Computed values

monoclinic Ag2ZnSiSTe3 (Cm)
functional: optB88-vdW
V/N: 27.8 Å³ per atom

cubic ZrPtCoAl (F-43m)
functional: HSE
remark: not the ground state
lowest zone-center optical phonon frequency (negative if imaginary): 146.6 cm^-1